Crystal  System  Functional  Remark  Result
AlN(10-10) fully covered with Al-NH2 and N-H groups (one NH2 per top Al, one H per top N)  Ti atom (in Cl3Ti; bonded to 3 Cl, and to 2 N of the surface) of the adsorbed product of the step N-H* + TiCl4 → N-TiCl3* + HCl, coverage 1.08 per nm²  r2SCAN ΔSCF on r2SCAN+rVV10 geometries  not checked against measurements; the product may have lower forms; less sure for a transition metal in a compound  core-level Ti 2p3/2 binding-energy shift (relative to Ti bonded to 4 Cl in gaseous TiCl4) -5.19 eV; initial-state part of the Ti 2p3/2 shift (relative to Ti bonded to 4 Cl in gaseous TiCl4) -4.07 eV; final-state (screening) part of the Ti 2p3/2 shift (relative to Ti bonded to 4 Cl in gaseous TiCl4) -1.12 eV
clean C54-TiSi2(001)  surface Ti atom (bonded to H and 8 Si, and to Si of the adsorbate; level with the adsorbate-free surface's top heavy atom; one of 2 alike) beside reacted SiH3Cl (split into SiH3 (on Si and Ti) and Cl (on Ti)), coverage 0.64 per nm²  r2SCAN ΔSCF on r2SCAN+rVV10 geometries  its lab check passed, but had no case like this; the thin slab distorts; the surface is metastable, as it has a lower form; other products may be lower  core-level Ti 2p3/2 binding-energy shift (relative to the substrate's own line) 0.53 eV; initial-state part of the Ti 2p3/2 shift (relative to the substrate's own line) 0.86 eV; final-state (screening) part of the Ti 2p3/2 shift (relative to the substrate's own line) -0.33 eV
bare anatase TiO2(101)  surface Ti atom (bonded to 5 O, and to N of the adsorbate; 0.8 Å below the adsorbate-free surface's top heavy atom) beside intact adsorbed aniline, coverage 0.86 per nm²  r2SCAN ΔSCF on r2SCAN+rVV10 geometries  less sure, as electrons probably drifted into a level that the hole pulls down; less sure for a transition metal in a compound  core-level Ti 2p3/2 binding-energy shift (relative to the substrate's own line) -0.17 eV; final-state (screening) part of the Ti 2p3/2 shift (relative to the substrate's own line) 0.08 eV
bare TiN(100)  surface Ti atom (bonded to 5 N and H, and to C of the adsorbate; 0.1 Å below the adsorbate-free surface's top heavy atom) beside the adsorbed product of the step AlMe2* → AlMe* + Me* (earlier: AlMe3 monomer dissociates at its bond to Me), coverage 0.86 per nm²  r2SCAN ΔSCF on r2SCAN+rVV10 geometries  its lab check passed, but had no case like this; the program warned about the relaxation's electronic state; the product may have lower forms  core-level Ti 2p3/2 binding-energy shift (relative to the substrate's own line) 0.20 eV; initial-state part of the Ti 2p3/2 shift (relative to the substrate's own line) 0.30 eV; final-state (screening) part of the Ti 2p3/2 shift (relative to the substrate's own line) -0.10 eV